Simulation summary

Formula; Symmetry; Case; Method; Mean isomer shift δ with respect to CaSnO3 or SnO2 [mm/s]
ordered Sr0.5Ca0.5Sn3; P-6m2; 119Sn Mössbauer spectrum; DFT (r2SCAN); 2.56
CaPd5Sn3; Cmcm; 119Sn Mössbauer spectrum; DFT (r2SCAN); 1.78
Co2Sn3Te3; R-3; 119Sn Mössbauer spectrum; DFT (r2SCAN); 2.36
V12Sn3Si; Pmmm; 119Sn Mössbauer spectrum; DFT (r2SCAN); 1.45
ScSn2; Cmmm; 119Sn Mössbauer spectrum; DFT (r2SCAN); 2.18
Ba2Rh2Sn3; C2/m; 119Sn Mössbauer spectrum; DFT (r2SCAN); 1.88
Ho7Co6Sn23; P-3m1; 119Sn Mössbauer spectrum; DFT (r2SCAN); 2.12
Ti2Pd2SnGe; Pm; 119Sn Mössbauer spectrum; DFT (r2SCAN); 1.56
Ca2Pt4Sn3; Cmce; 119Sn Mössbauer spectrum; DFT (r2SCAN); 1.61
Ba2Pd3ZnSn4; P-4m2; 119Sn Mössbauer spectrum; DFT (r2SCAN); 1.96
Pr3Sn5; Cmcm; 119Sn Mössbauer spectrum; DFT (r2SCAN); 2.14
Ca2Ir3Sn5; Cmc2_1; 119Sn Mössbauer spectrum; DFT (r2SCAN); 1.78